Simulation summary

## cubic trizinc diantimonide [Pn$\bar{3}$m], at 1.5 GPa
r2SCAN results
remark: doubtful
electronic DOS in a window of about ±0.2 eV centered on the Fermi energy: 0.260 states/eV per atom